Computed values

Formula; Case; Functional; Remark; Thermochemical threshold energy at 0 K [eV]
dissociative (e,2e) reaction of gas-phase RuF2Cl2 leading to neutral RuF2Cl and the Cl⁺ ion; -; ωB97M-V//ωB97X-D3(BJ); "not checked against measurements; a ground state's spin is unsure"; 15.05
gas-phase dissociative electron attachment e⁻ + WCl5(OiPr) → WCl5 + OiPr⁻; -; ωB97M-V//ωB97X-D3(BJ); not checked against measurements; 1.01
the gas-phase ion-pair formation e⁻ + GeH2(GeH3) → GeH(GeH3)⁺ + H⁻ + e⁻; -; ωB97M-V//ωB97X-D3(BJ); not checked against measurements; 9.82
gas-phase ion-pair formation e⁻ + MoO2Cl2(OMe2) → MoO2Cl(OMe2)⁺ + Cl⁻ + e⁻; -; r2SCAN-D4//ωB97X-D3(BJ); not checked against measurements; 7.16
reaction V(NH2)(g) + e⁻ → V⁻(g) + NH2(g); -; CCSD(T)//ωB97X-D3(BJ); not checked against measurements; 2.99
dissociation of an isolated TaH2F molecule into TaHF and H⁻ upon capture of a free electron; -; ωB97M-V//ωB97X-D3(BJ); "not checked against measurements; a ground state's spin is unsure"; 2.59
the gas-phase dissociative ionization e⁻ + NbCl5(AsH3) → NbCl4(AsH3)⁺ + Cl + 2 e⁻; -; PBE0-D3(BJ)//ωB97X-D3(BJ); not checked against measurements; 10.33
gas-phase dissociative electron attachment e⁻ + HNEtMe → NHEt⁻ + CH3; parent molecule: ethylmethylamine; CCSD(T)//ωB97X-D3(BJ); not checked against measurements; 2.82
gas-phase ion-pair formation e⁻ + Rh(MeCp)(CO) → Rh(CO)⁺ + MeCp⁻ + e⁻; -; r2SCAN-D4//ωB97X-D3(BJ); "not checked against measurements; a ground state's spin is unsure"; 9.47
the gas-phase ion-pair formation e⁻ + AlCpCl → AlCp⁺ + Cl⁻ + e⁻; -; CCSD(T)//ωB97X-D3(BJ); not checked against measurements; 6.82
gas-phase electron-impact dissociative ionization e + SiCl(OH) → Si(OH)⁺ + Cl + 2e; -; r2SCAN-D4//ωB97X-D3(BJ); not checked against measurements; 11.43
gas-phase dissociative ionization e⁻ + SnMe(OH)2 → Sn(OH)2 + CH3⁺ + 2 e⁻; -; CCSD(T)//ωB97X-D3(BJ); not checked against measurements; 10.54
OH⁻ + RuCl2 fragmentation channel in DEA to gaseous RuCl2(OH); -; r2SCAN-D4//ωB97X-D3(BJ); "not checked against measurements; a ground state's spin is unsure"; 1.15
the gas-phase dissociative ionization e⁻ + SiH2(NEt2) → SiH2⁺ + NEt2 + 2 e⁻; -; CCSD(T)//ωB97X-D3(BJ); not checked against measurements; 12.04
dissociation of an isolated BH3(AsH3) molecule into BH2(AsH3) and H⁻ upon capture of a free electron; -; CCSD(T)//ωB97X-D3(BJ); not checked against measurements; 3.32
dissociation of an isolated SiFClI2 molecule into SiFClI and I⁻ upon capture of a free electron; -; PBE0-D3(BJ)//ωB97X-D3(BJ); not checked against measurements; 0.09
gas-phase dissociative electron attachment e⁻ + Rh(CO)(PMe3) → Rh(CO)⁻ + PMe3; -; r2SCAN-D4//ωB97X-D3(BJ); not checked against measurements; 0.51
electron-impact ion-pair formation from gas-phase Si(CF3)2 yielding rearranged Si(CF3)⁺ and the CF3⁻ anion; -; CCSD(T)//ωB97X-D3(BJ); not checked against measurements; 7.79
the gas-phase dissociative ionization e⁻ + MnCl(CO)4 → Mn(CO)4⁺ + Cl + 2 e⁻; -; r2SCAN-D4//ωB97X-D3(BJ); "not checked against measurements; a ground state's spin is unsure"; 11.72
the gas-phase dissociative electron attachment e⁻ + OAc → CH3CO⁻ + O; parent molecule: the neutral radical of the acetato ligand; CCSD(T)//ωB97X-D3(BJ); not checked against measurements; 3.88
gas-phase dissociative ionization e⁻ + HfF2(NMe2)2 → HfF2(NMe2) + NMe2⁺ + 2 e⁻; -; B2GP-PLYP-D3(BJ)//ωB97X-D3(BJ); "not checked against measurements; a ground state's spin is unsure; the ion is taken intact, though it has a lower isomer"; 12.91
gas-phase dissociative ionization e⁻ + Mo(allyl)2 → Mo(allyl) + allyl⁺ + 2 e⁻; -; PBE0-D3(BJ)//ωB97X-D3(BJ); "not checked against measurements; a ground state's spin is unsure"; 11.31
gas-phase dissociative electron attachment e⁻ + Zr(NMe2)(OH)2 → Zr(NMe2)(OH)⁻ + OH; -; r2SCAN-D4//ωB97X-D3(BJ); not checked against measurements; 5.26
dissociative (e,2e) reaction of gas-phase MoF2(NH2) leading to neutral MoF(NH2) and the F⁺ ion; -; r2SCAN-D4//ωB97X-D3(BJ); not checked against measurements; 23.06
the gas-phase dissociative electron attachment e⁻ + GeFBr → GeBr + F⁻; -; ωB97M-V//ωB97X-D3(BJ); not checked against measurements; 2.04
gas-phase ion-pair formation e⁻ + GaCl2(OMe) → GaCl(OMe)⁺ + Cl⁻ + e⁻; -; ωB97M-V//ωB97X-D3(BJ); not checked against measurements; 8.39
gas-phase dissociative electron attachment e⁻ + ZnEt → Zn + C2H5⁻; -; r2SCAN-D4//ωB97X-D3(BJ); not checked against measurements; 0.92
gas-phase dissociative electron attachment e⁻ + GaMe(NHMe) → Ga(NHMe) + CH3⁻; -; r2SCAN-D4//ωB97X-D3(BJ); not checked against measurements; 1.27
dissociation of an isolated HfCl2Br molecule into HfClBr and Cl⁻ upon capture of a free electron; -; PBE0-D3(BJ)//ωB97X-D3(BJ); not checked against measurements; 1.71
gas-phase dissociative ionization e⁻ + SiMe2(OSiMe3)2 → (CH3)2SiOSi(CH3)2OSi(CH3)3⁺ + CH3 + 2 e⁻; parent molecule: octamethyltrisiloxane; r2SCAN-D4//ωB97X-D3(BJ); not checked against measurements; 9.33
F-loss channel forming SnHF⁻ in DEA to gaseous SnHF2; -; ωB97M-V//ωB97X-D3(BJ); not checked against measurements; 2.35
gas-phase ion-pair formation e⁻ + MoO2(acac) → MoO2⁺ + acac⁻ + e⁻; acac: acetylacetonato; B2GP-PLYP-D3(BJ)//ωB97X-D3(BJ); "not checked against measurements; spin-contaminated"; 11.17